- Sn dopant in Al24Ga24N48: VASP (PBEsol, Makov-Payne) (+/−) CTL depth -0.288 eV, correlation energy U of the defect center 0.662 eV